First-principles data

When NbO2 (I4_1/amd) is calculated with PBEsol, the density of states within about 0.2 eV of the Fermi level is 0.248 states/eV per atom.
When AgMgBa (P4/nmm) is calculated with HSE06, the density of states within about 0.2 eV of the Fermi level is 0.621 states/eV per atom.
When Ni2PtMo3 (Cmmm) (fixed Fe3PtNi2 cell) is calculated with SCAN, the density of states within about 0.2 eV of the Fermi level is 0.781 states/eV per atom.
When Ta3MoN2 (P3m1) (-1.5% biaxial strain in the (0001) plane) is calculated with r2SCAN+SOC, the density of states within about 0.2 eV of the Fermi level is 0.478 states/eV per atom, the energy relative to the unstrained cell is 4.912 meV/atom and the mean in-plane stress, positive in tension is -4.032 GPa.
We ran BEEF-vdW on CaPb2NP (P4/mmm) (fixed Pb2CaNAs cell) and found that its density of states within about 0.2 eV of the Fermi level is 0.371 states/eV per atom.
When WTaCr2N4 (P3m1) is calculated with optB88-vdW (remark: doubtful: the average over energy may be far from the value at the Fermi level itself, and can even change the other way), the density of states within about 0.2 eV of the Fermi level is 0.417 states/eV per atom.
When Al3Ru (P6_3/mmc) (under biaxial strain of -2% in the (11-20) plane) is calculated with vdW-DF3-opt2, the density of states within about 0.2 eV of the Fermi level is 0.275 states/eV per atom.
When CoIrLaO6 (P312) (under 2 GPa) is calculated with PBEsol (remark: doubtful), the density of states within about 0.2 eV of the Fermi level is 0.440 states/eV per atom.
When ordered Hf0.5Zr0.25Ti0.25Si (Pm) (-3% axial strain in the [100] direction) is calculated with revTPSS, the density of states within about 0.2 eV of the Fermi level is 0.249 states/eV per atom.
When Li4IrAuIn2 (P-6m2) (on the lattice of Mg4IrAuIn2) is calculated with r2SCAN (remark: doubtful), the density of states within about 0.2 eV of the Fermi level is 0.487 states/eV per atom.
In experiments on unstrained PtCo3 (phase not stated), the magnetic anisotropy constant is 2 MJ/m³ (298 K). We ran PBEsol on PtCo3 (I4/mmm) (-4.5% axial strain in the [001] direction) and found that its density of states within about 0.2 eV of the Fermi level is 1.117 states/eV per atom, its spin polarisation near the Fermi level is -64.91 %, its largest spin moment on one atom is 1.740 μB, its magnetocrystalline anisotropy (positive for an easy axis) is 0.147 meV/atom, its magnetocrystalline anisotropy per volume (positive for an easy axis) is 2.027 MJ/m³ and its orbital moment of the most magnetic element is 0.059 μB.
We ran r2SCAN on Pd5Ag2Se (I4mm) (on the lattice of Pd5Ag2Te) and found that its density of states within about 0.2 eV of the Fermi level is 0.468 states/eV per atom, its shear modulus (Hill average) is 21.00 GPa, its Young's modulus (Hill average) is 59.18 GPa, its elastic constant C11 is 114.7 GPa, its elastic constant C12 is 106.0 GPa and its elastic constant C13 is 95.20 GPa.